| Crystal | Symmetry | Functional | Bulk elastic modulus [GPa] |
|---|---|---|---|
| GeSn | F$\bar{4}$3m, no. 216 | DFT-r2SCAN | 55 |
| Al5GaP2As3Sb | Cm | PET-MAD-S 1.6 (machine-learned potential) | 68 |
| TaW$_{6}$ | C2/m, no. 12 | SevenNet-0 (machine-learned potential) | 286 |
| MnFeTa2O8 | Cm | PET-OMat-S (machine-learned potential) | 159 |
| Cd$_{2}$HgS$_{5}$Zn$_{2}$ | R3m, no. 160 | PET-MAD-S 1.6 (machine-learned potential) | 63 |
| SnCSi10 | Cm | PET-MAD-S 1.6 (machine-learned potential) | 91 |
| N$_{8}$NbO$_{8}$SbTa$_{6}$ | P1, no. 1 | SevenNet-l3i5+D3(BJ) (machine-learned potential) | 205 |
| AuPt | P4/mmm, no. 123 | SevenNet-l3i5 (machine-learned potential) | 194 |